Simulation summary

a-HfO2 (6.7 OH/nm²), reaction O-H* + Si3H8 → O-SiH(SiH3)2* + H2, supercell area of 1.19 nm²; rev-vdW-DF2//r2SCAN+rVV10 (remark: not checked against measurements; one patch of a glass that a learned potential made); ΔE_rxn (separated reactants → adsorbed products) -1.19 eV; net reaction energy with reactants and products at infinite separation -1.10 eV; desorption energy of the gaseous by-product 0.09 eV